Computed values

## W₅Mo₄, (100)-oriented slab, thickness ~9 Å, Co replacing the outermost W atoms
HSEsol+SOC results
workfunction: 4.32 eV

## Zr2VSi2 [P4/mbm], (100) surface, 9.9 Å film
DFT-PBEsol results
workfunction: 3.78 eV

## SrSc4Ni5 [P4/mmm], (110) surface, 6.8 Å film
DFT-HSE06 results
workfunction: 3.12 eV

## MgPtNiAl [F4̄3m, #216], (110) face, 17.0 Å thick film
DFT (LDA) results
workfunction: 4.60 eV

## Pt₂NiAg, (112̄0)-oriented slab, thickness ~8 Å, Au replacing the outermost Ag atoms
DFT-PBEsol results
workfunction: 5.12 eV

## RhSnTe [P2₁/c, #14], (001) face, 12.0 Å thick film
DFT-PBEsol results
workfunction: 4.51 eV

## GdPd₂Si [Pnma, #62], (100) face, 7.3 Å thick film
DFT-PBEsol results
workfunction: 4.56 eV

## NbPd3Zn2 [P4/mmm], (110) surface, 6.0 Å film
DFT-PBEsol results
workfunction: 4.56 eV

## LuAu₃, (100)-oriented slab, thickness ~7 Å, Pd replacing the outermost Au atoms
DFT-PBEsol results
workfunction: 4.18 eV

## GaAl₂BN₄ [I4̄, #82], (100) face, 6.3 Å thick film
DFT-PBEsol results
remark: doubtful: a missing or small moment may come from starting with too little spin, or none
workfunction: 5.86 eV

## Mo₂S₂SeTe, I dopant on a S site (IS) (site 1 of 2) in a sheet, substitution level 1/12
DFT (LDA) results
remark: doubtful
workfunction: 3.81 eV

## Au₂AgZn₄ [R3̄m, #166], (101̄1) face, 7.4 Å thick film
DFT-PBEsol results
workfunction: 4.38 eV